HSE06 hybrid DFT run on InNiTlF6 [P312, trigonal] finished: magnetic moment per atom = 0.22 μB/atom
TM run on Ga6Os6Mn [Immm, orthorhombic] finished: magnetic moment per atom = 0.53 μB/atom
DFT-LDA run on CoPb2PO6 [Fm-3m, cubic] finished: magnetic moment per atom = 0.40 μB/atom
optB88-vdW run on MnCl2 [P4/nbm, tetragonal] finished: magnetic moment per atom = 0.00 μB/atom
r2SCAN meta-GGA run on Co6SiSb [P4/mmm], -0.75% uniaxial strain along [001] finished: magnetic moment per atom = 0.73 μB/atom
BEEF-vdW run on WCo3 [R-3m], on the lattice of NbCo3 finished: magnetic moment per atom = 0.23 μB/atom
BLYP run on Cu2Cr [I4/mmm, tetragonal], at the lattice parameters of CrAu2 finished: magnetic moment per atom = 0.00 μB/atom
r2SCAN+rVV10 run on Ca3Fe2O4Cl2 [I4/mmm] finished: magnetic moment per atom = 0.68 μB/atom